DFT results

Formula, Symmetry, System, Method, Result
triclinic Na2PdIrF8, #2, -, r2SCAN meta-GGA, net moment 0.08 μB/atom
HfNiPdAl, P-3m1, -, r2SCAN meta-GGA, states at Fermi level with spin-orbit coupling 0.56 per eV per atom
orthorhombic BaYAgTeSe2, #63, -, r²SCAN+SOC, valence spin splitting 0.00 meV; valence spin splitting coefficient α 0.00 eV Å; conduction spin splitting 0.00 meV; conduction spin splitting coefficient α 0.00 eV Å
BiCu3O4, Pm-3n, -, r2SCAN meta-GGA, bulk modulus 171 GPa
orthorhombic Mg14NbGa, #38, -, r2SCAN meta-GGA, volume 21.3 Å³/atom
rhombohedral HgMnS2, #166, -, r2SCAN meta-GGA, hole mass (in the ab plane) 0.30 m_e; hole mass (along c) 0.87 m_e
trigonal BaMg2BiSb, #156, -, r²SCAN+rVV10, bulk modulus 39 GPa
Sr2MgPd4In3, P-4m2, -, r2SCAN meta-GGA, reflectance (450 nm) 46 %; reflectance (550 nm) 71 %; reflectance (633 nm) 71 %; reflectance (650 nm) 71 %
C5H11Cl2NO2PtS, P1, -, r²SCAN+rVV10, distance to the next valence band 0.01 eV
Ta4Nb5In, P4/mmm, -, r2SCAN meta-GGA, resistivity times mean free path along worst axis 36.4 ×10⁻¹⁶ Ω m²
La8SnAs5, I-4, 119Sn Mössbauer spectrum, r²SCAN+rVV10, isomer shift against CaSnO3 or SnO2 (Sn) 1.91 mm/s; quadrupole splitting (Sn) -0.02 mm/s; field gradient Vzz (Sn) 0.25 ×10²¹ V/m²; field gradient's asymmetry (Sn) 0.00
tetragonal Pd5BiSe, #123, -, r2SCAN meta-GGA, states at Fermi level with spin-orbit coupling 0.62 per eV per atom